Simulation summary

With HSE03, we obtain for FrFeF6 (space group R-3m) (on the lattice of FrRuF6) a total magnetic moment per atom of 0.38 μ_B/atom. Calculations on Mn2PtGe (space group P4/mmm) (-3.6% uniaxial strain along [100], other dimensions held) with r²SCAN yield a total magnetic moment per atom of 1.93 μ_B/atom. Calculations on Zn₂TaTi (space group P4/mmm, tetragonal) with r2SCAN+rVV10 yield a total magnetic moment per atom of 0.22 μ_B/atom. With r²SCAN, we obtain for Ag₂AuCo (space group R3m, rhombohedral) a total magnetic moment per atom of 0.51 μ_B/atom. With r²SCAN, we obtain for ScGd₃O (space group Pm3̄m, cubic) (under biaxial strain of +2.4% in the (001) plane) (remark: not the ground state) a total magnetic moment per atom of 4.95 μ_B/atom. Calculations on NiO (space group R3̄m, rhombohedral) (uniaxial strain ∥ [11̄00]: -3%) with r²SCAN yield a total magnetic moment per atom of 0.00 μ_B/atom. With HSE, we obtain for MnIrTe₄ (space group P2/m, monoclinic) a total magnetic moment per atom of 0.51 μ_B/atom. Calculations on Heusler-type Mn₃Si (uniaxial strain ∥ [001]: -1.2%) with HSE yield a total magnetic moment per atom of 0.75 μ_B/atom. Calculations on BiFe₂SbO₈ (space group Immm, orthorhombic) with HISS (remark: not the ground state) yield a total magnetic moment per atom of 0.83 μ_B/atom. With DFT-LDA, we obtain for Mn₂OSe (space group I4̄2d, tetragonal) (constrained to the Cd₂OSe lattice) a total magnetic moment per atom of 2.50 μ_B/atom. Calculations on CuTi₃ (space group Fm3̄m, cubic) with r2SCAN-L (remark: doubtful: the cells may be in different spin or electronic states, so their differences needn't come from the stated change) yield a total magnetic moment per atom of 0.73 μ_B/atom. With GGA-PBEsol, we obtain for ordered VS₁.₅Te₀.₅ (space group P3m1, trigonal) (constrained to the Ge₂S₃Te lattice) a total magnetic moment per atom of 0.36 μ_B/atom. With EV93, we obtain for ordered MnCd₀.₅Hg₀.₅S₁.₅Se₀.₅ (space group Pm, monoclinic) (constrained to the Zn₂CdHgS₃Se lattice) a total magnetic moment per atom of 1.25 μ_B/atom. With BEEF-vdW, we obtain for FeMn3PtNi4 (space group Imm2) (remark: not the ground state) a total magnetic moment per atom of 1.60 μ_B/atom. With mBEEF, we obtain for InFeZr₂ (space group P4/mmm, tetragonal) (remark: doubtful: it relaxed to a cell whose proportions differ from the given one's by over 8%) a total magnetic moment per atom of 0.22 μ_B/atom. With SCAN+rVV10, we obtain for GaNiPt₂ (space group P4/mmm, tetragonal) (shear strain of +2.25% between the [001] and [100] directions) a total magnetic moment per atom of 0.23 μ_B/atom.